First-principles data

r²SCAN gives Ti at the Σ27 (115)[1-10] symmetric tilt grain boundary in fcc Cu (substituting for Cu 2.6 Å from the boundary plane, one solute atom per 1.00 nm²) (remark: this method missed its lab check) an E$_{seg}$ relative to a substitutional site in bulk Cu (negative if bound) of 0.00 eV.